{"formula": "reaction Cu(hfac)(cod)(g) + 2 Al(C2H5)3(g) → CuAl(s) + Al(C2H5)2(hfac)(g) + cod(g) + 2 C2H4(g) + 2 C2H6(g)", "case": "cod: 1,5-cyclooctadiene, hfac: hexafluoroacetylacetonate", "xc": "r²SCAN+rVV10//rev-vdW-DF2", "remark": "this method missed its lab check, putting depositions too far uphill", "electronic energy change of the reaction, ΔE [eV]": -2.19, "reaction free energy ΔG(T = 200 °C, p_i = 1 bar for each gas) [eV]": -4.01, "reaction free energy ΔG(T = 300 °C, p_i = 1 bar for each gas) [eV]": -4.37, "reaction free energy ΔG(T = 400 °C, p_i = 1 bar for each gas) [eV]": -4.72}